Computed values

Q: What does DFT-PBEsol give for spinel cadmium selenochromite?
A: The net moment is 0.9 μB/atom.
In the lab, it shows a saturation moment per atom of 0.849 μB (spinel, single crystal, 4.2 K, flux grown).

Q: What does DFT (LDA) give for Cr₂HF [P4̄m2, tetragonal] (6 GPa) (remark: not the ground state)?
A: The net moment is 0.0 μB/atom.

Q: What does LAK give for NiPt [I4₁/amd, tetragonal] (lattice fixed to that of NiCu)?
A: The net moment is 0.6 μB/atom.
When unstrained NiPt (disordered, Fm-3m) is measured, the saturation moment per atom is 0.25 μB (disordered, vibrating sample magnetometer).

Q: What does rSCAN give for Bi₂FeAlSe₆ [R3, rhombohedral]?
A: The net moment is 0.5 μB/atom.

Q: What does DFT-r2SCAN give for TlBiCr₂O₆ [Pmm2, orthorhombic]?
A: The net moment is 0.4 μB/atom.

Task: estimate the DFT-r2SCAN result for MnCuAl₂ [P4/mmm, tetragonal].
Answer: net moment 0.7 μB/atom

Q: What does DFT-PBEsol give for RbKRhF₆ [F4̄3m, cubic] (uniaxially strained by -0.75% along [001])?
A: The net moment is 0.1 μB/atom.

Q: What does DFT-r2SCAN give for Li₃CrP₂O₈ [C2/m, monoclinic]?
A: The net moment is 0.2 μB/atom.